First-principles data

* PbSnTe2 (R-3m): r²SCAN+rVV10 shear modulus μ 29.7 GPa, Young modulus 73.2 GPa, Poisson coefficient 0.23, density 7.32 g/cc, bulk modulus under hydrostatic loading 45.5 GPa, AU 2.4